{"compound": "InGa2As2Sb", "space_group": "P3m1", "method": "DFT (LDA)", "mean atomic volume [Å3/atom]": 25.8}
{"compound": "Zr2Ti3N5", "space_group": "R-3m", "method": "BLYP", "calculated bandgap energy [eV]": 0.00}
{"compound": "WMo3S8", "space_group": "Imm2", "method": "GLLB-SC", "remark": "doubtful", "effective mass of electrons [m0]": 0.59}
{"compound": "Si3C5", "system": "sheet, -0.8% biaxial strain in its plane", "method": "DFT (LDA)", "calculated bandgap energy [eV]": 0.58}
{"compound": "Ag2SnBr6", "space_group": "Fm-3m", "method": "DFT (r2SCAN)", "mean atomic volume [Å3/atom]": 29.9}
{"compound": "CoNi3Si8", "space_group": "Pmmm", "system": "at 15 GPa", "method": "DFT (LDA)", "mean atomic volume [Å3/atom]": 11.6}
{"compound": "Li2PTaO6", "space_group": "R3", "method": "DFT (LDA)", "calculated direct gap E_g,dir [eV]": 3.772}
{"compound": "Pt", "space_group": "Fm-3m", "method": "DFT-PBEsol", "c44 [GPa]": 78.86, "experimental value": "C44 76.5 GPa (fcc)"}
{"compound": "RuCuAl", "space_group": "F-43m", "method": "PET-OMat-S (machine-learned potential)", "remark": "without LO-TO splitting", "highest optical phonon frequency at Γ [cm⁻¹]": 253}
{"compound": "LiLaTi2O6", "space_group": "Pmm2", "method": "hybrid DFT (HSE06)", "calculated direct gap E_g,dir [eV]": 3.673}
{"compound": "cubic SrTiO3", "space_group": "Pm-3m", "method": "DFT (r2SCAN)", "calculated bandgap energy [eV]": 2.28, "experimental value": "band gap 3.25 eV (cubic perovskite)"}
{"compound": "Cs4CdAsP", "space_group": "R3m", "method": "DFT (r2SCAN)", "remark": "without LO-TO splitting", "highest optical phonon frequency at Γ [cm⁻¹]": 329}
{"compound": "Fe2Sb3O7", "space_group": "Cmc2_1", "method": "DFT (r2SCAN)", "net magnetization [Bohr magnetons per atom]": 0.00}
{"compound": "willemite-II Si3N4", "space_group": "I-43d", "system": "-2.4% [111] uniaxial strain", "method": "GFN1-xTB (tight binding)", "effective mass of electrons [m0]": 0.77, "experimental value": "Si3N4 (amorphous): electron mass 0.5 m_e (film, approximate value)"}
{"compound": "Hf3Zr3N4O6", "space_group": "Cm", "system": "+1% [010] uniaxial strain", "method": "PET-MAD-S 1.6 (machine-learned potential)", "E_strain [meV atom⁻¹]": 0.854, "σ_uniaxial (tensile > 0) [GPa]": 1.982}
{"compound": "InS", "system": "sheet, on the lattice of InSe", "method": "DFT-PBEsol", "VBM depth below vacuum [eV]": 6.13}
{"compound": "W4Mo", "space_group": "R-3m", "system": "+1% equibiaxial strain in (0001)", "method": "DFT-PBE", "density of electronic states g(E) within roughly 0.2 eV on either side of the Fermi level [states/eV per atom]": 0.459}
{"compound": "SrNi2C2", "space_group": "Fddd", "method": "DFT-PBE", "enthalpy of formation [eV per atom]": 0.26}
{"compound": "rhombohedral perovskite BiAlO3", "system": "-0.75% equibiaxial strain in (0001)", "method": "r2SCAN+D4", "calculated bandgap energy [eV]": 3.34}
{"compound": "RbPbI2Br", "space_group": "Pmmm", "system": "initial space group P21/m", "method": "DFT-PBEsol", "enthalpy of formation [eV per atom]": -1.17}
{"compound": "KLaCrO3", "space_group": "C2", "method": "hybrid DFT (HSE06)", "maximum atom-resolved spin moment [Bohr magnetons]": 2.746}
{"compound": "W2Si3Ge", "space_group": "Amm2", "system": "+2.4% equibiaxial strain in (001)", "method": "DFT (r2SCAN)", "density of electronic states g(E) within roughly 0.2 eV on either side of the Fermi level [states/eV per atom]": 0.094, "E_strain [meV atom⁻¹]": 23.72, "mean in-plane stress σ_∥ (positive = tensile) [GPa]": 11.03}
{"compound": "Ca3ZrCAs2", "space_group": "P-6m2", "method": "MACE-MPA-0 (machine-learned potential)", "lowest zone-center optical phonon frequency (negative if imaginary) [cm⁻¹]": 55.84}
{"compound": "CoF2", "space_group": "P4_2/mnm", "system": "-1.5% equibiaxial strain in (001)", "method": "DFT-PBEsol", "strain perpendicular to the (001) plane [%]": 1.481}